Computed values

transition-state theory on optB88-vdW//r2SCAN+rVV10 run on bare W(110) slab, reaction Mo(CO)6 → Mo(CO)5* + CO* at a full inhibitor layer of bis(dimethylamino)dimethylsilane (bound by SiMe2(NMe2)2 → SiC4H12N* + C2H6N*; 1.3 per nm²), 10 Pa gas pressure, 1.48 nm² cell (remark: not checked against measurements; from a constrained structure, not a true saddle; other bonds change too; the inhibitors move aside, over an unknown barrier; the rate leaves out the wait in a deeper state, so may be far too fast; the top may be a constrained point on the way into the layer; with estimated vibrations) finished: log10 of the net rate per site in s⁻¹, ignoring competing reactions (150 °C) = -2.5, log10 of the net rate per site in s⁻¹, ignoring competing reactions (250 °C) = -2.5, log10 of the net rate per site in s⁻¹, ignoring competing reactions (350 °C) = -2.4
transition-state theory on HSE06-D3(BJ)//r2SCAN+rVV10 run on methylated amorphous SiO2 (a model of SiOCH), with 2.8 Si-CH3 and 1.4 OH per nm², reaction [C5H8O2]H* + RuO4 → [C5H8O2]ORuO2(OH)* at a full inhibitor layer of pivalic acid (bound by tBuCOOH + OH* → C5H9O2* + H2O; 0.7 per nm²), 1.45 nm² cell, gas at 10 Pa (remark: not checked against measurements; one patch of a glass that a learned potential made; the slab may have a lower form; with estimated vibrations) finished: log10 of the net rate per site in s⁻¹, ignoring competing reactions (150 °C) = -5.6, log10 of the net rate per site in s⁻¹, ignoring competing reactions (250 °C) = -4.5, log10 of the net rate per site in s⁻¹, ignoring competing reactions (350 °C) = -3.7
transition-state theory on ωB97M-V//r2SCAN+rVV10 run on β-Si3N4(0001) with 6.0 Si-H and 6.0 NH per nm², reaction Si-H* + aniline → Si-NHPh* + H2, 1.50 nm² cell, gas at 10 Pa (remark: r2SCAN+rVV10 missed its lab check on sticking probabilities) finished: log10 of the net rate per site in s⁻¹, ignoring competing reactions (150 °C) = -21.5, log10 of the net rate per site in s⁻¹, ignoring competing reactions (250 °C) = -17.6, log10 of the net rate per site in s⁻¹, ignoring competing reactions (350 °C) = -14.8, log10 of the net rate per site in s⁻¹, ignoring competing reactions (450 °C) = -12.8
transition-state theory on rev-vdW-DF2//r2SCAN+rVV10 run on bare Ru(0001) slab, reaction Ru(tmm)(CO)3 → C7H5O3Ru* + H* (by C-H scission; Ru(tmm)(CO)3 = tricarbonyl(trimethylenemethane)ruthenium) at a full inhibitor layer of thiophene (bound by thiophene → C4H4S*; 2.5 per nm²), 10 Pa gas pressure, 1.57 nm² cell (remark: not checked against measurements; assumes that the H is carried off; with estimated vibrations) finished: log10 of the net rate per site in s⁻¹, ignoring competing reactions (150 °C) = -6.4, log10 of the net rate per site in s⁻¹, ignoring competing reactions (250 °C) = -5.4, log10 of the net rate per site in s⁻¹, ignoring competing reactions (350 °C) = -4.7
transition-state theory on ωB97M-V//r2SCAN+rVV10 run on amorphous Al₂O₃ with 7.2 OH/nm², reaction O-H* + AlMe3 → O-AlMe2* + CH4 (AlMe3 = trimethylaluminium) at a full inhibitor layer of aniline (bound by aniline + OH* → C6H6N* + H2O; 4.5 per nm²), less one molecule per cell,, 10 Pa gas pressure, 1.11 nm² cell (remark: not checked against measurements; one patch of a glass that a learned potential made; the slab has a lower form; with estimated vibrations) finished: log10 of the net rate per site in s⁻¹, ignoring competing reactions (150 °C) = -4.9, log10 of the net rate per site in s⁻¹, ignoring competing reactions (250 °C) = -4.0, log10 of the net rate per site in s⁻¹, ignoring competing reactions (350 °C) = -3.8